First-principles data

Pb7S4Se3 [R-3m], R-3m order with 14% unlike pairs / PBE / energy relative to the R3̄m ordering with 29% unlike pairs: -0.046 meV per atom
Al3 N7 Sc4 [R3̄m], ordered R3̄m structure with 43% unlike-atom pairs / r²SCAN / energy relative to the R3̄m ordering with 29% unlike pairs: -3.488 meV per atom